Simulation summary

Within rev-vdW-DF2, the reaction NH3* → NH2* + H* on Mo(110) precovered with 1.7 PhEt per nm² (1.75 nm² cell, PhEt: ethylbenzene) (remark: this method missed its lab check on clean surfaces' barriers; the search may have missed a lower arrangement of the layer) is found to have a reaction barrier measured from the adsorbed reactant of 0.68 eV and a reverse activation energy relative to the separately adsorbed products of 1.65 eV.
Within rev-vdW-DF2, the reaction Ru(C2H5)Cp(CO)* → Ru(C2H5)(CO)* + (Cp)* on Ru(0001) (remark: this method missed its lab check; DFT didn't follow the whole path) is found to have a reaction barrier measured from the adsorbed reactant of 0.56 eV.
the dissociation of adsorbed CH3NC(CH3)NC into adsorbed CH2NC(CH3)NC and H on Ir(111) was studied in RPBE//rev-vdW-DF2, where its reaction barrier measured from the adsorbed reactant equals 0.67 eV.